Simulation summary

Within PBE, karrooite (MgTi2O5) (Cmcm) (+3% biaxial strain in the (001) plane) is found to have a longest Ti bond length in the first coordination shell of 2.231 Å and a strain component in the direction normal to (001) of -2.066 %.
ZrGeSi (C2/c) (-2.4% uniaxial strain along [001]) was studied in PBEsol, where its longest Ge bond length in the first coordination shell equals 3.459 Å and its average lateral strain equals 0.489 %.
Within r2SCAN, Hg5In3O4 (C2/m) (under 5 GPa) is found to have an electronic DOS in a window of about ±0.4 eV centered on the Fermi energy of 0.301 states/eV per atom.
ZrHfO4 (P-4m2) was studied in PBE, where its lowest optical phonon frequency at Γ (imaginary shown as negative) equals 54.33 cm-1, its ⟨ε∞⟩ equals 5.256, its directionally averaged long-wavelength refractive index equals 2.293 and its linear birefringence (e-ray index minus o-ray index) equals -0.139.